Simulation summary

Formula, Space group, Method, Result
bismuthinite (Bi2S3), -, r2SCAN+rVV10, mean net atomic charge of Bi from Bader analysis 1.36 e; mean net atomic charge of S from Bader analysis -0.91 e
SrCuHg2F8, P-1, r2SCAN+U, mean net atomic charge of Sr from Bader analysis 1.73 e; mean net atomic charge of Cu from Bader analysis 1.42 e; mean net atomic charge of Hg from Bader analysis 1.36 e; mean net atomic charge of F from Bader analysis -0.73 e